Compound & System & Theory & Remark & Vertical ionization potential [eV] \\
\hline
gaseous BMe2Et & name: ethyldimethylborane & r2SCAN-D4//ωB97X-D3(BJ) & this method's mean absolute error is over its lab check's limit & 9.87 \\
gaseous CHBr3 & name: tribromomethane & ωB97M-V//ωB97X-D3(BJ) & - & 10.39 \\